Simulation summary

1. GdBe2Si2 (I4/mmm): r2SCAN formation enthalpy -0.34 eV/atom
2. Li$_{2}$Cu$_{2}$HfS$_{4}$ (I-42m): PBE formation enthalpy -0.99 eV/atom
3. AgK₂RbO₂ (Pnnm): HSE06 mean atomic volume 23.9 Å^3/atom
4. KFe3TiO7 (P312): r2SCAN+U formation enthalpy -2.15 eV/atom